At the harmonic transition-state theory on optB88-vdW//rev-vdW-DF2 level, the formation of CH3* and OH* from CH3OH* on ruthenium (0001) precovered with CH2CHCH2 at an areal density of 2.9 × 10¹⁴ cm⁻² (1.02 nm² cell) (remark: the same calculation in rev-vdW-DF2 missed its lab check on clean surfaces' barriers; the program warned about an electronic state; a lower path, on which other bonds change too, may exist) shows a log10(k_f/s⁻¹) at 200 °C of -3.7, a log10(k_f/s⁻¹) at 300 °C of -0.9, a log10(k_f/s⁻¹) at 400 °C of 1.1, a log10 of the reverse reaction rate per site in s⁻¹ at unit coverages and 300 °C of -6.4 and a log10 of the reactive sticking coefficient at 300 °C, neglecting site blocking by the layer of -10.6.